LaZnAl [#12] / r²SCAN / V/N 23.1 Å³/atom
Bi16Ni7MoO48 [C2/m] / r2SCAN+U / V/N 12.8 Å³/atom